DFT results

formula	system	method	remark	spin moment inside the atomic spheres of the chlorine at 8.71 fs [μB]	spin moment inside the atomic spheres of the chlorine at 17.71 fs [μB]	spin moment inside the atomic spheres of the chlorine at 26.71 fs [μB]	spin moment inside the atomic spheres of the chlorine at 37.21 fs [μB]	spin moment inside the atomic spheres of the chlorine at 49.21 fs [μB]	spin moment inside the atomic spheres of the chlorine at 62.71 fs [μB]
rearranged form of bare monoclinic HfO2(001), then modified (added HCl: 0.9 per nm²)	recoil ejection of Cl from the surface, kick along the outward normal to the Cl atom, which has 2 Cl-Hf bonds to the surface and lies 0.86 Å below the highest atom, 1.06 nm² cell at 0 K, one trajectory after a recoil of 6.909 eV	r2SCAN molecular dynamics	the fragment may still share charge with the slab where its flight was stopped	0.00	0.00	0.00	0.00	0.00	0.00